{"compound": "Ga2TeS2", "space_group": "I41md, tetragonal", "method": "HSE06", "calculated minimum vertical gap between the valence and conduction bands [eV]": 3.16}
{"compound": "chalcopyrite CdGeP2", "space_group": "I-42d", "method": "r2SCAN", "lattice thermal conductivity along the most conductive direction at 300 K (BTE, r2SCAN) [W/mK]": 14.11}
{"compound": "Zn4O3Se", "space_group": "I-42m, tetragonal", "method": "PBEsol, with HSE06's band energies", "acoustic phonon contribution to electron resistivity (to the nearest 5%) [%]": 10, "electron transport lifetime τ_tr [fs]": 70, "electron mobility along the highest-mobility axis (full matrix elements) [cm²/Vs]": 670, "magnitude of the Seebeck coefficient at an electron concentration of 10¹⁸ cm⁻³ in that model [μV K⁻¹]": 230, "conduction-band density-of-states mass from the HSE06 band structure [m_e]": 0.19, "electron mobility perpendicular to the c axis in a tetragonal, trigonal or hexagonal crystal [cm²/Vs]": 610}
{"compound": "NaCrO(AsO4)", "space_group": "C2/c, monoclinic", "method": "r2SCANh", "remark": "the magnetic order is undecided", "maximum on-site magnetic moment [Bohr magnetons]": 1.76, "saturation magnetisation μ_0M_s [T]": 0.26}